## monoclinic Ba3Sb in C2/m, no. 12
r2SCAN+rVV10 results
remark: the magnetic order is undecided
maximum local magnetic moment: 0.14 μB
saturation magnetic polarisation J_s: 0.06 T
absolute DOS spin polarization at E_F: 89 %

## tetragonal PdPtSe2 in P4_2/m, no. 84, temperature: 300, grain: 50
r2SCAN results
remark: without scattering by electrons
r2SCAN Boltzmann-transport lattice thermal conductivity κ_l along the best-conducting direction at 300 K: 11.77 W m⁻¹ K⁻¹
isotope-pure κ_ph at T = 300 K, averaged over directions (BTE, r2SCAN): 11.57 W m⁻¹ K⁻¹
aa component of the lattice thermal conductivity tensor at 300 K (BTE with r2SCAN force constants): 11.77 W m⁻¹ K⁻¹
lattice thermal cond. κ_latt ∥ b (T = 300 K, r2SCAN, Boltzmann eq.): 11.77 W m⁻¹ K⁻¹
c-axis lattice thermal conductivity at 300 K from the Boltzmann transport equation with r2SCAN: 10.59 W m⁻¹ K⁻¹

## monoclinic ScTeSe in C2/m, no. 12
r2SCAN results
theoretical energy gap: 0.6 eV

## trigonal Zn6Mn5Ge3N14 in P3, no. 143
r2SCAN, quasi-harmonic to first order results
mean linear thermal expansion coefficient at 300 K from r2SCAN: 5.7 10⁻⁶/K
linear thermal expansivity α averaged from 300 K to 1000 K using the r2SCAN meta-GGA: 7.3 10⁻⁶/K
average Grüneisen parameter at 300 K (r2SCAN): 0.99
(∂P/∂T)_V at 300 K (r2SCAN): 2.74 MPa/K